Calculations on an O atom (bonded to 3 In; 2.86 Å from the defect) at interstitial H (charge +1; as a hydroxyl; nearest metals Zn at 2.4 Å, Zn at 2.5 Å, In at 2.7 Å, Ga at 3.5 Å and In at 3.6 Å) in amorphous InGaZnO4 of low density (5.24 g/cm³) with r²SCAN (remark: such values missed their lab check; a learned potential made the glass) yield a quadrupole coupling C_Q of ¹⁷O of 5.55 MHz and a field-gradient asymmetry η of 0.10.